Fd-3m Co3O4(110) on F-43m AlAs(110) was studied in r²SCAN+rVV10, where its work of separation (WoS) equals 1.85 J/m2, its minimum interfacial distance equals 1.78 Å and its interface dipole equals -0.46 eV.
Within r²SCAN+rVV10, Hf5Te4(110) grown on PtCoO2(0001) is found to have a work of separation (WoS) of 3.78 J/m2, a minimum interfacial distance of 2.51 Å and a work function of Hf5Te4 minus that of PtCoO2 of -1.68 eV.
Within r²SCAN+rVV10, Zr2InN(0001) grown on MgB7(001) (remark: this method failed a lab check: work of separation) is found to have a work of separation (WoS) of 3.52 J/m2.
P63mc BeO(11-20) on Cmce Ba5Sb4(001) was studied in r²SCAN+rVV10, where its work of separation (WoS) equals 0.40 J/m2, its minimum interfacial distance equals 2.80 Å and its interface dipole equals 0.38 eV.